Simulation summary

crystal & space group & method & mean electron mass [m_e] \\
\hline
Na2BeS2 & Ibam & PBEsol & 0.31 \\
Y2ScInN4 & Pmmm & mBJ & 0.34 \\
InGa2Al2As5 & Imm2 & r²SCAN & 0.08 \\
CaIn2O4 & P21/m & r²SCAN & 0.33 \\